First-principles data

Ga4GeSe3 in P2/c; r²SCAN; DOS within ~0.4 eV of E_F 0.239 states/eV per atom
tetragonal HfRhIn5 in P4/mmm, under 1 GPa; r²SCAN; DOS within ~0.2 eV of E_F 0.373 states/eV per atom
LaFeIrSn2 in I-4m2; r²SCAN (remark: not the ground state); total magnetic moment per atom 0.5 μ_B/atom
rhombohedral NaUO4 in R-3m, +2.4% (0001) biaxial strain; r²SCAN; lowest ω_opt(Γ) (< 0 if imaginary) 116.8 cm-1
CsCl-type cobalt monosilicide in Pm-3m, -4.5% (001) biaxial strain; r²SCAN+rVV10; DOS within ~0.2 eV of E_F 0.378 states/eV per atom; avg. Fermi velocity v_F 4.820 10⁵ m/s; spin polarization near the Fermi level -23.91 %; largest single-site spin moment (m_max) 0.632 Bohr magnetons; E_strained − E_unstrained 18.93 meV/atom; half-trace of the in-plane stress tensor (compression negative) -4.849 GPa
orthorhombic Pb2HgSeTe2 in Imm2; r²SCAN; calculated energy gap 0.0 eV
Nb2O5 in Pnma; Hartree-Fock; calculated energy gap 12.8 eV [expt.: Nb2O5 (phase not stated): band gap = 3.4 eV (n-type)]
Cs2NaRuC6N6 in Fm-3m; SCAN+rVV10 (remark: doubtful: it includes the strain energy of another functional's geometry); enthalpy of formation -0.2 eV per atom